First-principles data

ThB6 (Pm-3m), -0.8% biaxial strain in the (001) plane by MACE-MPA-0 (machine-learned potential) (remark: without LO-TO splitting) → maximum zone-center phonon frequency (no LO-TO splitting) 1358 cm-1